Calculated properties

We ran r2SCAN meta-GGA on GaPd6Sr2 [C2/m] and found that its mean distance from Sr to its 17 nearest neighbours is 3.362 Å.